We ran transition-state theory on ωB97M-V//r²SCAN+rVV10 on the reaction [C6H5S]* + HfCp(NMe2)3 → NMe2* + [C6H5S]Hf(C5H5)(NMe2)2 (HfCp(NMe2)3 = (cyclopentadienyl)tris(dimethylamido)hafnium) at a full inhibitor layer of benzenethiol (bound by PhSH + OH* → C6H5S* + H2O; 4.2 per nm²) on amorphous HfO2 with 6.7 OH per nm² (1.19 nm² cell, gas at 10 Pa) (remark: not checked against measurements; a higher saddle may lie on the way; from a constrained structure, not a true saddle; one patch of a glass that a learned potential made; with estimated vibrations) and found that its log10 of the rate constant of the reaction from the adsorbed state in s⁻¹ (250 °C) is -21.2.